First-principles data

At the mBEEF level, Rb3K5Pd4S4Se4 (P1) (remark: doubtful: it includes the strain energy of another functional's geometry) shows an alloy formation enthalpy from the Cm parent compounds Rb2PdSSe and K2PdSSe of 4.664 meV per atom.
According to DFT (r2SCAN), K3Rb5Pd4S4Se4 (P1) has an alloy formation enthalpy from the Cm parent compounds Rb2PdSSe and K2PdSSe of 3.367 meV per atom.
At the DFT (r2SCAN) level, K7RbPd4S4Se4 (P1) shows an alloy formation enthalpy from the Cm parent compounds Rb2PdSSe and K2PdSSe of 1.628 meV per atom.